HSE06 on r²SCAN geometries gives an In atom (bonded to 6 O at 2.12 to 2.26 Å) in In-Zn-O in the amorphous phase (In:Zn at. ratio 5:1) (sample 1, generated by quenching, no defect introduced) (remark: such values missed their lab check, which had only other elements; a learned potential made the glass) a nuclear quadrupole interaction constant C_Q(¹¹⁵In) of 156 MHz. HSE06-D3(BJ)//r²SCAN+rVV10 predicts that the reaction [C2H3O2]* + Ru(dmpd)2 → dmpd* + [C2H3O2]Ru(dmpd) (Ru(dmpd)2 = bis(2,4-dimethylpentadienyl)ruthenium) at a full inhibitor layer of acetic acid (bound by AcOH + OH* → C2H3O2* + H2O; 3.4 per nm²), less one molecule per cell, on amorphous SiO₂ with 4.1 OH/nm² (surface cell area 1.45 nm²) (remark: not checked against measurements; a spectator ligand has slipped on or left its metal; one patch of a glass that a learned potential made; the slab has a lower form) has an adsorbed-product state energy with respect to the isolated reactants of 0.86 eV. ωB97X-D3(BJ) predicts that gas-phase ligand exchange between GaF₃ and SiH₂Cl₂ to form GaClF₂ and SiH₂ClF has a singlet TS entropy relative to isolated reactants (T = 298 K, p = 1 bar) of -160.9 J/(mol K) and a ZPVE term in the enthalpy barrier for the singlet channel with respect to infinitely separated reactants of 4.0 kJ/mol. optB88-vdW//rev-vdW-DF2 predicts that the decomposition of surface-bound CH₃C(CH₃)N to surface-bound CH₃C(CH₂)N and hydrogen adatom on Mo(110) (remark: not checked against measurements) has an energy of reaction with all species adsorbed separately of -0.56 eV.